Simulation summary

otherwise clean InAs(110), reaction Ga(C2H5)2* → GaC2H5* + H* + C2H4(g) (β-hydride elimination; the group's β H atom goes to a surface In atom that is bonded to its site) at two bonded surface atoms (In-H and As-Ga(C2H5)2), 1.57 nm² cell
functional: ωB97M-V//r²SCAN+rVV10
remark: not checked against measurements
activation energy Ea: 1.99 eV
backward barrier from the adsorbed products: 0.99 eV